Simulation summary

With RPBE, we obtain for AlInCu2O4 (C2/m, monoclinic) (+1% biaxial strain in the (001) plane) an energy relative to the unstrained cell of 1.968 meV/atom and a mean in-plane stress, positive in tension of 2.469 GPa.

Calculations on GaB5As6 (Pmm2, orthorhombic) (-2% uniaxial strain along [001]) with r2SCAN meta-GGA yield an energy relative to the unstrained cell of 4.136 meV/atom and a uniaxial stress, positive in tension of -4.305 GPa.

With PET-OMat-S (machine-learned potential), we obtain for Nb2HfCN2 (P3m1, trigonal) (-1% biaxial strain in the (11-20) plane) an energy relative to the unstrained cell of 3.276 meV/atom and a mean in-plane stress, positive in tension of -4.657 GPa.

With DFT (PBEsol), we obtain for Sn2SiGeO8 (Pmmm, orthorhombic) (-1% biaxial strain in the (001) plane) an energy relative to the unstrained cell of 4.348 meV/atom and a mean in-plane stress, positive in tension of -6.287 GPa.